DFT results

HSE06+D3(BJ) run on Al3InSe4 [Cm] (remark: doubtful: it includes the strain energy of another functional's geometry) finished: energy of mixing from InSe and AlSe in the R3m structure = 5.619 meV/atom